Calculated properties

We ran CHGNet 0.3.0 (machine-learned potential) on Mo3WSi8 in Immm, #71 (+1.5% biaxial strain in the (010) plane, other dimensions held) and found that its energy difference ΔE with respect to the unstrained lattice is 6.676 meV per atom and its direction-averaged in-plane stress σip (positive for tension) is 4.684 GPa.
When SiGe in R3m, #160 (+1% biaxial strain in the (0001) plane) is calculated with DFT (PBE), the energy difference ΔE with respect to the unstrained lattice is 2.415 meV per atom and the direction-averaged in-plane stress σip (positive for tension) is 1.747 GPa.
We ran Tersoff (force field) on GeSi2 in P-3m1, #164 (+3.6% biaxial strain in the (0001) plane, other dimensions held) and found that its energy difference ΔE with respect to the unstrained lattice is 35.20 meV per atom and its direction-averaged in-plane stress σip (positive for tension) is 6.950 GPa.
When TaSbO5 in P2/m, #10 (-2.4% biaxial strain in the (001) plane) is calculated with PET-MAD-S 1.6 (machine-learned potential), the energy difference ΔE with respect to the unstrained lattice is 22.48 meV per atom and the direction-averaged in-plane stress σip (positive for tension) is -12.44 GPa.
When wurtzite InSb (-2% biaxial strain in the (0001) plane) is calculated with r2SCAN meta-GGA, the energy difference ΔE with respect to the unstrained lattice is 8.851 meV per atom and the direction-averaged in-plane stress σip (positive for tension) is -2.085 GPa.
We ran PET-OMAD-S (machine-learned potential) on chalcopyrite CuInSe2 (-1% uniaxial strain along [001]) and found that its energy difference ΔE with respect to the unstrained lattice is 0.256 meV per atom and its longitudinal stress in uniaxial tension (+) or compression (−) is -0.323 GPa.
We ran PET-MAD-S 1.6 (machine-learned potential) on Ta2Nb2MoC5 in R-3m, #166 (+1% biaxial strain in the (0001) plane) and found that its energy difference ΔE with respect to the unstrained lattice is 2.332 meV per atom and its direction-averaged in-plane stress σip (positive for tension) is 3.542 GPa.
We ran MACE-MPA-0 (machine-learned potential) on MnFe in P4/mmm, #123 (+1.6% uniaxial strain along [001]) and found that its energy difference ΔE with respect to the unstrained lattice is 1.768 meV per atom and its longitudinal stress in uniaxial tension (+) or compression (−) is 3.436 GPa.
We ran PET-OMAD-S+D3(BJ) (machine-learned potential) on Cs2TlBiBr6 in Fm-3m (-2.4% biaxial strain in the (001) plane) and found that its energy difference ΔE with respect to the unstrained lattice is 8.272 meV per atom and its direction-averaged in-plane stress σip (positive for tension) is -1.530 GPa.
When MgScGaSnN4 in Pm, #6 (+3.6% biaxial strain in the (100) plane) is calculated with PET-OMAD-S (machine-learned potential), the energy difference ΔE with respect to the unstrained lattice is 22.53 meV per atom and the direction-averaged in-plane stress σip (positive for tension) is 7.053 GPa.
We ran DFT (PBE) on Ag2CuSn in P2_1/m, #11 (+1.2% biaxial strain in the (001) plane) (remark: doubtful) and found that its energy difference ΔE with respect to the unstrained lattice is 0.740 meV per atom.
We ran MACE-MPA-0 (machine-learned potential) on AlCNi3 in Pm-3m, #221 (-2.25% biaxial strain in the (001) plane) and found that its energy difference ΔE with respect to the unstrained lattice is 13.37 meV per atom and its direction-averaged in-plane stress σip (positive for tension) is -9.341 GPa.
We ran SevenNet-0 (machine-learned potential) on Li4Ag2ZnGe in R3m, #160 (+0.75% uniaxial strain along [0001]) and found that its energy difference ΔE with respect to the unstrained lattice is 0.168 meV per atom and its longitudinal stress in uniaxial tension (+) or compression (−) is 0.449 GPa.
We ran rigid-ion Morse (force field) on MgZn3O4 in P3m1, #156 (-2.4% biaxial strain in the (0001) plane) and found that its energy difference ΔE with respect to the unstrained lattice is 7.978 meV per atom and its direction-averaged in-plane stress σip (positive for tension) is -4.752 GPa.
When TiTa3NbC5 in R3m (-1% uniaxial strain along [0001]) is calculated with PET-OMat-S (machine-learned potential), the energy difference ΔE with respect to the unstrained lattice is 1.311 meV per atom and the longitudinal stress in uniaxial tension (+) or compression (−) is -3.777 GPa.
We ran PET-OMAD-S (machine-learned potential) on Hf2SnSiO8 in I-4m2, #119 (+3% biaxial strain in the (001) plane) and found that its energy difference ΔE with respect to the unstrained lattice is 20.95 meV per atom and its direction-averaged in-plane stress σip (positive for tension) is 8.951 GPa.
We ran PET-OMat-S+D3(BJ) (machine-learned potential) on 3R-WS2 (-2.25% biaxial strain in the (0001) plane, other dimensions held) and found that its energy difference ΔE with respect to the unstrained lattice is 16.87 meV per atom and its direction-averaged in-plane stress σip (positive for tension) is -7.091 GPa.
When KLaTi2O6 in P4/mmm, #123 (+1.2% shear strain between [100] and [001]) is calculated with DFT (PBEsol), the energy difference ΔE with respect to the unstrained lattice is 0.523 meV per atom and the shear stress τ is 1.187 GPa.
When Ga2TeSe in P-3m1, #164 (+1% biaxial strain in the (0001) plane) is calculated with MACE-MPA-0+D3(BJ) (machine-learned potential), the energy difference ΔE with respect to the unstrained lattice is 1.399 meV per atom and the direction-averaged in-plane stress σip (positive for tension) is 0.817 GPa.
When a 2D form of SnS2 (+0.75% biaxial strain in its plane) is calculated with DFT (PBEsol), the energy difference ΔE with respect to the unstrained lattice is 1.196 meV per atom and the avg. in-plane σ2D (tension > 0) is 0.644 N/m.
When AlOCl in Pmmn, #59 (+2% uniaxial strain along [100], other dimensions held) is calculated with r2SCAN+rVV10, the energy difference ΔE with respect to the unstrained lattice is 3.691 meV per atom and the longitudinal stress in uniaxial tension (+) or compression (−) is 4.245 GPa.
We ran DFT (PBE) on GeSi2O6 in C222, #21 (-1.6% uniaxial strain along [100]) and found that its energy difference ΔE with respect to the unstrained lattice is 1.513 meV per atom and its longitudinal stress in uniaxial tension (+) or compression (−) is -1.878 GPa.
When MgCd2ZnS4 in P3m1 (+0.5% biaxial strain in the (0001) plane) is calculated with DFT (PBEsol), the energy difference ΔE with respect to the unstrained lattice is 0.258 meV per atom and the direction-averaged in-plane stress σip (positive for tension) is 0.516 GPa.
We ran PET-OMat-S (machine-learned potential) on FePt2Ni9 in P4/mmm (-2% uniaxial strain along [001]) and found that its energy difference ΔE with respect to the unstrained lattice is 2.253 meV per atom and its longitudinal stress in uniaxial tension (+) or compression (−) is -2.988 GPa.